Ra2CmSbO6 (Fm-3m) by r²SCAN => minimum antimony–oxygen bond distance d_min 2.01 angstrom, nearest-neighbour distance d(Cm–O) 2.32 angstrom, minimum radium–oxygen bond distance d_min 3.06 angstrom
Cs2CdZnP2 (Ibam) by r2SCAN+rVV10 => theoretical E_g 0.48 eV
MgPtGe (F-43m) by r²SCAN => interband part of Im ε(ω) at a photon energy of 3 eV 3.4, interband part of Im ε(ω) at a photon energy of 5 eV 6.8
AuSn3Se2 (I4/mmm) by r2SCAN+rVV10 => reflectance at a wavelength of 450 nm 58 %, reflectance at a wavelength of 550 nm 64 %, reflectance at a wavelength of 633 nm 65 %, reflectance at a wavelength of 650 nm 65 %